At the RPBE level, the (001) surface of ThRu2SiP [P4/mmm] shows a RPBE molecular adsorption energy of N₂ of -0.46 eV.
According to RPBE, the (11-21) surface of hexagonal CoNiP [P-62m] has a RPBE molecular adsorption energy of N₂ of -0.15 eV.
At the RPBE level, the GdRuSi (001) surface [P4/nmm] shows a RPBE molecular adsorption energy of N₂ of -0.26 eV.
At the RPBE level, the LaNiC₂ (111) surface [Amm2] shows a RPBE molecular adsorption energy of N₂ of -0.59 eV.
According to RPBE, the HoPtAs (0001) surface [P6₃/mmc] has a RPBE molecular adsorption energy of N₂ of -0.60 eV.
At the RPBE level, the CsCl-type ZrRu (110) surface shows a RPBE molecular adsorption energy of N₂ of -0.48 eV.
At the RPBE level, the TbNiC₂ (111) surface [Amm2] shows a RPBE molecular adsorption energy of N₂ of -0.46 eV.
According to RPBE, the (001) surface of La2RhGa [Amm2] has a RPBE molecular adsorption energy of N₂ of -0.82 eV.
According to RPBE, the NdCoC₂ (111) surface [Amm2] has a RPBE molecular adsorption energy of N₂ of -0.91 eV.
At the RPBE level, the DyMgCoNi₃ (101̄1) surface [R3m] shows a RPBE molecular adsorption energy of N₂ of -0.80 eV.
According to RPBE, the ThTcSi (101) surface [Pnma] has a RPBE molecular adsorption energy of N₂ of -0.89 eV.
According to RPBE, the ErRuSi (101) surface [Pnma] has a RPBE molecular adsorption energy of N₂ of -0.79 eV.
According to RPBE, the ErOsSi (101) surface [Pnma] has a RPBE molecular adsorption energy of N₂ of -0.90 eV.
At the RPBE level, the LiBa₂P (0001) surface [P6₃/mmc] shows a RPBE molecular adsorption energy of N₂ of -0.70 eV.
At the RPBE level, the Y₃CuAg₂In₃ (112̄1) surface [P6̄2m] shows a RPBE molecular adsorption energy of N₂ of -0.34 eV.
At the RPBE level, the La₂Rh₂Pb (010) surface [Cmmm] shows a RPBE molecular adsorption energy of N₂ of -0.09 eV.
According to RPBE, the Th₂Ir₂Pb (201) surface [P4/mbm] has a RPBE molecular adsorption energy of N₂ of -0.10 eV.
According to RPBE, the ThRu₂As₂ (001) surface [I4/mmm] has a RPBE molecular adsorption energy of N₂ of -0.50 eV.
At the RPBE level, the DyIr₃B₂ (112̄1) surface [P6/mmm] shows a RPBE molecular adsorption energy of N₂ of -0.44 eV.
At the RPBE level, the KCaRu₄P₄ (010) surface [Cmmm] shows a RPBE molecular adsorption energy of N₂ of -0.32 eV and a final-state energy EFS for N₂ dissociation (adjacent fragments, RPBE) of 1.08 eV.
According to RPBE, the (111) surface of LuRu2 [Fd-3m] has a RPBE molecular adsorption energy of N₂ of -0.97 eV.
At the RPBE level, the LaCu₂Si₂ (103) surface [I4/mmm] shows a RPBE molecular adsorption energy of N₂ of -0.13 eV.